Computed values

Compound, Symmetry, Method, Electron band mass [m_0]
Sn2GeSiO8, No. 35, PBE, 0.22
Ga3AlP3As, No. 8, PBE, 0.10